Calculated properties

bare (010) surface of NiSi (space group Pnma, b < a and b < c), Cl atom (in Cl4W; bonded to W) of reacted WCl5 (split into Cl4W (on Ni and Si) and Cl (on Si)), areal coverage of 0.89 per square nanometer by r2SCAN+rVV10 (remark: the thin slab distorts; the surface is metastable, as it has a lower form; other products may be lower) → bond length Cl-W 2.27 Å, height above the adsorbate-free surface's top heavy atom 4.0 Å
Sn at the Σ3 (112)[1-10] symmetric tilt grain boundary in fcc Ir, substituting for Ir, 5.52 solute atoms per nm² by PBEsol + SOC + Landauer transport (remark: the same calculation in r2SCAN missed its lab check on pure metals' clean boundaries; may not be converged) → specific resistance added to the clean boundary's 0.249 fΩ m², specific resistance 0.850 fΩ m², mean electron reflection probability 61.8 %, Landauer conductance per area 0.7270 ×10¹⁵ S/m²